First-principles data

PBE predicts that AuNi4Er in F-43m has a mean density of states in a window of roughly ±0.2 eV centred on EF of 2.538 states/eV per atom, a spin polarization near the Fermi level of -78.70 % and a maximum local spin moment of 2.657 Bohr magnetons.

rev-vdW-DF2 predicts that InB7N8 in Cmm2 has a cell length a of 5.334 angstrom, a b of 12.87 angstrom, a cell length c of 4.588 angstrom, a density of 3.191 g/cm³, an avg. NN distance rNN of 1.497 angstrom and a shortest center-to-vertex distance in the B coordination polyhedron of 1.373 angstrom.

PBEsol predicts that Ni3PtGeSi3 in Pm has a shortest center-to-vertex distance in the Ge coordination polyhedron of 2.294 angstrom and a first-shell Ge bond distance (max.) of 2.492 angstrom.

SevenNet-0 (machine-learned potential) gives Ni2FeMn in Pmmm (ε_biax = +1.6% in the (001) plane) (remark: not the ground state) a strain energy of 4.408 meV/atom and an average in-plane normal stress (+ tensile, − compressive) of 3.720 GPa.

PBEsol gives TaNbGe2 in Pmm2 a formation energy per atom of -0.26 eV atom⁻¹.

PBE predicts that W2Nb in I4/mmm (ε_biax = +0.8% in the (001) plane) has a mean density of states in a window of roughly ±0.2 eV centred on EF of 0.418 states/eV per atom, a strain energy of 2.735 meV/atom and an average in-plane normal stress (+ tensile, − compressive) of 3.547 GPa.

MACE-MPA-0 (machine-learned potential) predicts that LuYLa2O6 in P3m1 has an elastic stiffness c11 of 176.7 GPa, an elastic stiffness c12 of 141.2 GPa, an elastic stiffness c13 of 79.43 GPa, an elastic stiffness c33 of 144.6 GPa and an elastic stiffness c44 of 55.44 GPa.

r2SCAN gives Ni4ZrAs2 in P42/mnm a mean density of states in a window of roughly ±0.4 eV centred on EF of 0.690 states/eV per atom.